compound  symmetry  system  theory  result
LaLuO6Y2  P3m1  hafnium substitutional on yttrium (4-fold site), 1 in 6  GGA-PBEsol  theoretical gap between the highest occupied and lowest unoccupied levels 0.000 eV
Te2Ti  C2/m  -  r2SCAN+rVV10  density of states N(E) averaged over approximately E_F ± 0.4 eV 0.413 states/eV per atom